Computed values

[r2SCAN+rVV10] AuS (space group C2/m): volume = 21.6 Å3/atom
[VASP (PBEsol)] GaSe (dopant: Cd, doping density: 10^17/cm³, growth: 650 °C at anion share 1) (remark: in holes, at the solubility limit): log10 of the doping limit in cm⁻³ = 17.45
[hybrid DFT (HSE06)] CsGaS2-mC16: theoretical bandgap = 4.42 eV
[r2SCAN+rVV10] ZrNF (space group P21/m): ρ_calc = 5.44 g/cm^3, energy above the convex hull of competing phases = 23 meV per atom, E_coh = 6.75 eV atom⁻¹
[DFT (r2SCAN)] ZnGa2O4 (space group R3m): theoretical bandgap = 2.51 eV
[DFT-PBE] K2Zr3Se6(0 0 1) surface (space group C2/m): surface energy σ = 0.27 J m-2
[PET-MAD corrected by r2SCAN, by classical dynamics] Na3PO4 (space group R3c), element: Na, temperature: 600, vacancies: 2 (remark: perhaps an upper limit): log10 of the Na tracer diffusion coefficient (or its upper bound) at 600 K with 2% Na vacancies, from MD with a DFT-corrected potential = -6.27 cm²/s
[DFT (r2SCAN)] BaIrP (space group P4/nmm): ρ_calc = 7.42 g/cm^3, E_coh = 5.11 eV atom⁻¹, DOS(EF) = 0.302 per eV per atom
[DFT (r2SCAN)] PdAsS(1 0 0) surface (space group P213): surface energy σ = 0.50 J m-2
[r2SCAN+rVV10] Cs2ICl (space group I4/mmm): volume = 41.2 Å3/atom
[VASP (PBEsol, Makov-Payne)] Al38Ga4In6N48:C: (+/−) transition level depth = 0.550 eV, U (correlation energy) = 0.857 eV
[BEEF-vdW] Tb5Ni2In (space group I4/mcm), interstitial H (remark: 4f moments left out): binding energy of a single interstitial H atom = 0.97 eV, relaxation volume Ω_rel of an interstitial hydrogen atom = 1.1 Å^3, change in total magnetization of the cell upon insertion of one H atom = 0.00 μB
[HSE (33% exact exchange) defect energies in mass action] SnO (dopant: Li, doping density: 10^19.6/cm³, growth: 700 °C at anion share 1) (remark: in holes, at the solubility limit): log10 of the doping limit in cm⁻³ = 19.62
[DFT (r2SCAN)] NbNiSi (space group Pnma): magnetic moment per atom = 0.00 μB per atom
[r2SCAN+rVV10] ScWReO8(11-20) surface (space group P3m1): semi-local DFT electron affinity (EA) = 4.58 eV, semilocal ionisation potential IP = E_vac − EV = 8.12 eV
[DFT (r2SCAN)] La2NiAl (space group Pm-3m): ρ_calc = 6.03 g/cm^3, energy above the convex hull of competing phases = 176 meV per atom, E_coh = 4.25 eV atom⁻¹, DOS(EF) = 0.60 per eV per atom